First-principles data

Within derived from HSE06 and from r²SCAN's bands fitted to HSE06's (with spin-orbit coupling), ZnBe4S5 [P21] is found to have a calculated band gap with SOC of 4.77 eV. Within DFT-r2SCAN, Mg2AgIn [Fm-3m] is found to have a mean atomic volume of 20.2 A^3/atom. Within DFT-r2SCAN, NaBa2TcH6 [P-3m1] is found to have a net magnetic moment μ of 0.00 μ_B/atom. Within DFT-PBEsol, BaIr2Ge2 [I4/mmm] is found to have a net magnetic moment μ of 0.00 μ_B/atom.